Compound & System & Functional & Remark & Energy of the proposed path's top relative to the gas-phase reactant [eV] \\
\hline
formation of 2 H* from surface-bound H₂ on the (110) facet of Mo with N(CH₃)₂ already adsorbed at an areal density of 4.5 nm⁻² & 1.12 nm² cell & r2SCAN+rVV10//rev-vdW-DF2 & the same calculation in rev-vdW-DF2 missed its lab check on clean surfaces' barriers; the layer rearranges into a higher form than its reference, and a lower one may exist; any barrier to entering the layer is left out; no saddle, as the path falls straight to the products; the top lies below the separated reactants or products & -0.16 \\